Simulation summary

crystal & space group & case & method & remark & result \\
\hline
C diffusion along the coincidence interface of Rh(111) with N-terminated wurtzite AlN(000-1) & - & surface cell ratio 4:3, misorientation 30°, ε1 = -0.1% and ε2 = -0.1% in AlN & r²SCAN & this method missed its lab check; an idealized interface & activation enthalpy of diffusion in the [-101] direction, including any defect formation enthalpy 1.30 eV; activation enthalpy of diffusion in the [1-21] direction, including any defect formation enthalpy 1.30 eV; minimum activation energy over directions, referenced to bulk diffusion -0.31 eV; activation enthalpy of s·δ·D$_{gb}$ relative to volume diffusion, lowest-energy direction -0.74 eV \\
supported Sn_2 cluster on θ-TaN(0001) terminated by a complete NH layer at the next N positions & - & lowest-lying isomer found, unreacted with the support & PBEsol & the same calculation in r2SCAN+rVV10 missed its lab check; the program warned about an electronic state; an idealized termination & binding energy per atom relative to free atoms (positive = bound) 2.39 eV \\
wolfram & Im-3m & random distribution of Zr on the W sublattice, concentration of 12.0 per 100 host sites, no thermal vibrations, isotropic average & LDA + Kubo-Greenwood on PBEsol geometries & spin-orbit coupling, which is left out, would probably raise it & residual resistivity ρ$_0$ 14.9 uOhm cm; residual resistivity per unit defect concentration 1.2 μΩ cm per % of sites \\
zinc telluride & - & O substitutional on Te, neutral charge state, relaxed off-site O, defect density 1e20 cm^-3 & PBEsol (partly with r2SCAN force constants) + T-matrix and Boltzmann transport & the same calculation in r2SCAN missed its lab check & k$_L$ (T = 300 K, boundary scattering length 20 nm) 2.13 W/(m K); k$_L$ (T = 300 K, boundary scattering length 100 nm) 3.65 W/(m K); k$_L$ (T = 300 K, boundary scattering length 1000 nm) 5.68 W/(m K) \\